DFT results

Q: What does r²SCAN give for an O atom (bonded to 3 In and 1 Ga; to 2 In and 1 Ga without the defect; 2.58 Å from the defect) at an O vacancy holding one H (charge +1; as H on metal; the missing O was bonded to 2 Ga and 1 Zn; nearest metals Ga at 1.8 Å, Ga at 2.0 Å, Zn at 2.7 Å, Zn at 2.9 Å and Zn at 3.2 Å) in amorphous InGaZnO4 cooled from the melt at 3 K/ps (remark: such values missed their lab check; a learned potential made the glass)?
A: The quadrupole coupling C_Q of ¹⁷O is 3.33 MHz and the field-gradient asymmetry η is 0.77.